First-principles data

According to GGA-PBE, hexagonal La₅CrSn₃ (P6₃/mcm) has a heat of formation of -0.5 eV/atom.
At the PET-OMat-S (machine-learned potential) level, tetragonal Hf₂Nb₂VN₅ (I4/mmm) shows a heat of formation of -1.3 eV/atom.
According to WC, rhombohedral Zr₃CN (R3̄) (remark: doubtful: it includes the strain energy of another functional's geometry) has a heat of formation of -1.1 eV/atom.
At the PET-OMAD-S (machine-learned potential) level, monoclinic W₂MoGe₂Si₄ (Cm) shows a heat of formation of -0.3 eV/atom.